Compound & Space group & Theory & Result \\
\hline
indium sulfide bromide & P2$_1$/c & r²SCAN+rVV10 & average In Bader charge 1.43 e; average S Bader charge -0.85 e; average Br Bader charge -0.58 e \\
LiGa$_3$I$_4$ & I4/mmm & r²SCAN+rVV10 & avg. Bader vol. (Li) 4.7 Å3; avg. Bader vol. (Ga) 23.6 Å3; avg. Bader vol. (I) 46.5 Å3 \\
SrNiGe & Pnma & DFT (r2SCAN) & 3d orbital population per Ni atom (occupied states) 9.0; mean energy of the filled nickel 3d states measured from the Fermi level -1.96 eV; 4s orbital population per Ge atom (occupied states) 1.6; mean energy of the filled germanium 4s states measured from the Fermi level -8.65 eV; 4p orbital population per Ge atom (occupied states) 3.6; mean energy of the filled germanium 4p states measured from the Fermi level -2.51 eV \\
Zr$_5$Cd$_3$ & P4/mmm & DFT (r2SCAN) & avg. Bader vol. (Zr) 20.0 Å3; avg. Bader vol. (Cd) 25.1 Å3 \\
Sr$_2$ZnIn & Fm$\bar{3}$m & DFT (r2SCAN) & calculated band-gap energy 0.00 eV \\
CsKZnSn & P21/m & DFT (r2SCAN) & Zn–Sn nearest-neighbor distance 2.58 angstrom; K–Sn nearest-neighbor distance 3.65 angstrom; Cs–Zn nearest-neighbor distance 3.85 angstrom \\
MgGa2TeS6 & C2/c & r²SCAN shifted to the HSE06 gap & RI (long-wavelength limit) 2.77; electronic dielectric constant 7.67; index of refraction at 589 nm 3.13; birefringence Δn at long wavelengths 0.163; birefringence at a wavelength of 589 nm 0.215; absorption threshold for vertical transitions at α = 1 μm⁻¹ 2.40 eV \\
Y3Sc2In3 & Immm & DFT (r2SCAN) & average Y Bader charge 1.34 e; average In Bader charge -1.71 e \\